Simulation summary

Task: estimate the HSE06 result for trigonal CsTl3Se2O6 [P-3, #147].
Answer: calculated lowest direct bandgap 4.11 eV, calculated Eg^SOC 3.55 eV and calculated lowest direct bandgap including spin-orbit interaction 3.74 eV

Task: estimate the r2SCAN result for hexagonal Sn2MnTa6 [P-62m, #189].
Answer: volume-specific absorption cross-section σ_abs/V of a small sphere in H₂O (400–700 nm) 12 μm²/μm³ and volume-specific absorption cross-section σ_abs/V of a small sphere in H₂O (700–1350 nm) 4.2 μm²/μm³

Task: estimate the r2SCAN result for orthorhombic BiAu5Pd6 [Immm, #71].
Answer: volume-specific absorption cross-section σ_abs/V of a small sphere in H₂O (400–700 nm) 19 μm²/μm³ and volume-specific absorption cross-section σ_abs/V of a small sphere in H₂O (700–1350 nm) 4.3 μm²/μm³

Task: estimate the r2SCAN result for Ba2Au3Ga6 [P-62m].
Answer: unscreened free-carrier plasma energy ħω_p 3.58 eV, lowest bare plasma energy over all polarisations 3.18 eV, lowest plasmon energy 11.39 eV, plasmonic quality factor −ε1/ε2 at 633 nm 0.35, opaque-surface solar absorptance α_sol 37 % and visible light transmittance of a 10 nm film 30 %

Task: estimate the r2SCAN result for tetragonal SnPdCu2Se4 [I-42m, #121].
Answer: partial DOS of Cu 3d states at EF per eV and Cu atom 0.41, partial DOS of Pd 4d states at EF per eV and Pd atom 1.48, partial DOS of Sn 5s states at EF per eV and Sn atom 0.046, partial DOS of Sn 5p states at EF per eV and Sn atom 0.14 and partial DOS of Se 4p states at EF per eV and Se atom 0.68

Task: estimate the r2SCAN+U result for cubic PaNiBa2O6 [Fm-3m, #225].
Answer: average atomic basin volume of barium from Bader analysis 22.2 Å^3, average atomic basin volume of nickel from Bader analysis 8.2 Å^3, average atomic basin volume of protactinium from Bader analysis 14.6 Å^3 and average atomic basin volume of oxygen from Bader analysis 13.0 Å^3

Task: estimate the r2SCAN+rVV10 result for Na3Sm2TmSe6 [C2/m] (remark: 4f levels left out).
Answer: calculated bandgap energy 2.13 eV

Task: estimate the r2SCAN+rVV10 result for trigonal Al2AgRbI8 [P-3, #147].
Answer: ΔEf -0.86 eV atom⁻¹

Task: estimate the r2SCAN result for orthorhombic ZrYS3 [Pnma, #62].
Answer: logarithmic derivative of the magnetic moment with respect to volume 1.44 and bulk modulus 92.2 GPa

Q: What does r2SCAN give for alpha-zinc phosphide?
A: The elastic shear modulus is 39.4 GPa, the Young's modulus E is 100 GPa, the Poisson's ratio (μ) is 0.27, the mass density is 4.69 g/cm3, the bulk modulus is 73.6 GPa and the elastic anisotropy index Aᵁ is 0.26.
In experiments on it, the Young's modulus is 76.4 GPa (polycrystal, ultrasonic wave velocities) and the density is 4.54 g/cm³ (tetragonal, X-ray).

Task: estimate the r2SCAN result for monoclinic NaCm2F9 [Cc, #9].
Answer: atomic volume 13.6 A^3/atom

Task: estimate the r2SCAN+rVV10 shifted to the HSE06 gap result for CH3EuO7S [P43].
Answer: real part of the refractive index at 589 nm with the electric field perpendicular to c 1.88 and refractive index nc at 589 nm 1.82

Task: estimate the r2SCAN result for monoclinic VTiRbS4 [Cm, #8].
Answer: electron DOS effective mass 1.6 m_0, 300 K effective density of conduction-band states NC 5.1e+19 per cm³, CB1–CB2 separation within the CBM spin channel 0.08 eV, effective mass of holes 1.6 m_0, hole density-of-states effective mass 4.9 m_0 and valence band effective density of states Nv at 300 K 2.7e+20 per cm³

Q: What does r2SCAN+U give for triclinic UK2BrCl6 [P1, #1]?
A: The conduction-band effective mass is 12.00 m_0.

Task: estimate the r2SCAN result for monoclinic TaBiBa2O6.
Answer: ΔEf -2.77 eV atom⁻¹

Q: What does r2SCAN+rVV10 give for triclinic C12H11Cl2N3Zn [P-1, #2]?
A: The atomic volume is 10.7 A^3/atom.

Q: What does r2SCAN give for tetragonal InZnIr2Co2Ti2 [P-4m2, #115]?
A: The Zn NQCC (absolute value) is 0.698 MHz, the highest-frequency Zn NQR line is 0.210 MHz, the principal EFG component Vzz at the In site is 0.15 ×10²¹ V/m², the electric field gradient asymmetry η at the indium nucleus is 0.00, the In NQCC (absolute value) is 2.77 MHz and the highest-frequency In NQR line is 0.462 MHz.

Task: estimate the r2SCAN+rVV10 result for orthorhombic InSI (indium sulfide iodide) [Pmmn, #59].
Answer: ΔE_hull 11 meV per atom, cohesive energy per atom 3.08 eV atom⁻¹, mass density 4.92 g/cm3 and SOC-corrected formation energy -0.684 eV atom⁻¹
Measurements on InSI (tetragonal) find a density of 4.11 g/cm³ (experimental density, not X-ray).

Q: What does r2SCAN give for orthorhombic Ga2MnTi8 [Immm, #71]?
A: The first-neighbor distance r(Ti–Mn) is 2.34 angstrom, the first-neighbor distance r(Ti–Ga) is 2.78 angstrom and the closest Ti–Ti contact distance is 2.79 angstrom.

Q: What does r2SCAN give for tetragonal PdW4V5 [P4/mmm, #123]?
A: The ΔEf is -0.08 eV atom⁻¹.

Q: What does HSE06 give for orthorhombic CuCsS [Cmcm, #63]?
A: The calculated bandgap energy is 2.62 eV.

Q: What does r2SCAN+U give for orthorhombic Al3EuCeO7 [Cmm2, #35]?
A: The saturation magnetization is 0.58 T.

Q: What does r2SCAN give for rhombohedral Ni3Sc2Si [R-3m, #166]?
A: The reflectance at 450 nm is 45 %, the reflectance at 550 nm is 52 %, the reflectance at 633 nm is 56 % and the reflectance at 650 nm is 59 %.

Q: What does HSE06 give for Mn2S3 [C2/m]?
A: The calculated spin-resolved band gap (one channel) is 2.22 eV.

Task: estimate the HSE06 result for K3ScF6 [P21/c].
Answer: calculated bandgap energy 9.00 eV

Task: estimate the r2SCAN+rVV10 result for BiSbOSe2 [P4/nmm].
Answer: ΔEf -0.69 eV atom⁻¹

Task: estimate the r2SCAN result for PaSiB [P-6m2].
Answer: calculated bandgap energy 0.00 eV

Q: What does r2SCAN give for monoclinic In4ZnLa [P21/m, #11]?
A: The La 5d electron count per atom (filled states) is 2.3, the mean energy of the filled lanthanum 5d states measured from the Fermi level is -2.32 eV, the La 4f electron count per atom (filled states) is 0.2, the mean energy of the filled lanthanum 4f states measured from the Fermi level is -1.12 eV, the Zn 3d electron count per atom (filled states) is 9.9 and the mean energy of the filled zinc 3d states measured from the Fermi level is -8.07 eV.

Q: What does r2SCAN give for orthorhombic ZnNi2 [Pnma, #62]?
A: The average atomic basin volume of nickel from Bader analysis is 11.4 Å^3 and the average atomic basin volume of zinc from Bader analysis is 10.8 Å^3.

Task: estimate the r2SCAN result for NdMgGa [P-62m].
Answer: L* 82, CIELAB a* (+ red, − green) -4, CIELAB b* (+ yellow, − blue) 7 and CIELAB chroma C* 8

Task: estimate the r2SCAN result for orthorhombic PdNa2RbO2 [Pnnm, #58].
Answer: electron effective mass along b 4.7 m_0 and electron effective mass along the a axis 21 m_0

Task: estimate the r2SCAN+U result for K3Cr3TiO8 [R-3m].
Answer: average spin moment ms per Cr site including the moments it induces 3 μB